crystal	system	theory	remark	XPS shift ΔEB of Ga 2p3/2 relative to Ga with 3 C neighbours in trimethylgallium vapour [eV]
OH-terminated amorphous InGaZnO₄ (6.9 OH nm⁻²)	Ga atom (bonded to 3 C, and to O of the surface) of intact adsorbed GaMe3, at a coverage of 0.86/nm²	PBEsol ΔSCF on r2SCAN+rVV10 geometries	not checked against measurements; one small patch, and a learned potential made the glass; the surface is metastable, as it has a lower form; at best metastable, as a reacted form is lower	-2.15